DFT results

| compound | symmetry | functional | result |
|---|---|---|---|
| Ca2RhPtN | P4/mmm | DFT (r2SCAN) | absorptive part of the interband relative permittivity at 3 eV 6.3; absorptive part of the interband relative permittivity at 5 eV 3.6 |
| W2MoTe2S4 | P-6m2 | r2SCAN+rVV10 | density of states at the Fermi energy including spin-orbit interaction 0.03 per eV per atom |